First-principles data

Crystal  System  Theory  Remark  Result
Si(111) surface with each topmost Si atom bonded to one H atom  etch step (*Si)3Si• + IF5(g) → (*Si)3SiF + IF4(g) (the dangling bond taking F from IF5), simulation cell of 1.15 nm²  r2SCAN+rVV10  so low a frequency is only rough  lower bound on the transition state's imaginary frequency 137 cm-1
amorphous HfO₂ with 6.7 OH groups/nm²  surface Hf atom (bonded to 6 O, and to N of the adsorbate; 3.1 Å below the adsorbate-free surface's top heavy atom) beside the adsorbed product of the step O-H* + O-Hf(NMe2)3* → (O)2Hf(NMe2)2* + HNMe2 (earlier: Hf(NMe2)4 binds at O-H and loses NMe2 as HNMe2), surface coverage 0.84 nm⁻²  r2SCAN ΔSCF on r2SCAN+rVV10 geometries  its lab check passed, but had no case like this; one small patch, and a learned potential made the glass; the product may have lower forms; less sure for a transition metal in a compound  core-level Hf 4f7/2 binding-energy shift (relative to the substrate's own line) 0.13 eV; initial-state part of the Hf 4f7/2 shift (relative to the substrate's own line) 0.12 eV; final-state (screening) part of the Hf 4f7/2 shift (relative to the substrate's own line) 0.01 eV
non-crystalline In–Ga–Zn oxide with [In]:[Ga]:[Zn] = 2:1:1  O atom (bonded to 1 In, 1 Ga and 1 Zn at 1.83 to 2.10 Å), no defects, quench #8  HSE06 on r2SCAN geometries  such values missed their lab check; a learned potential made the glass  quadrupole coupling C_Q of ¹⁷O 5.58 MHz
gas-phase protonolysis TS for RhF₆ + CH₃SH → Rh(CH₃S)F₅ + HF  quartet path, step 2 of 2  ωB97X-D3(BJ)  -  H-F distance (bond that the reaction forms) 0.98 Å; H-F Mayer bond order (bond that the reaction forms) 0.81